Calculated properties

[DFT-HSE06] CdZn3SeS3 in Amm2, orthorhombic: volume = 22.1 Å³/atom
[DFT-r2SCAN] Sc3Te2Se in P-3m1, trigonal, -4.5% uniaxial strain parallel to [0001]: volume = 23.4 Å³/atom
[PET-OMat-S (machine-learned potential)] YCu2GeP in I4mm, tetragonal: volume = 16.1 Å³/atom
[HSE12+SOC] MoSi2C3 in P63mc: volume = 11.0 Å³/atom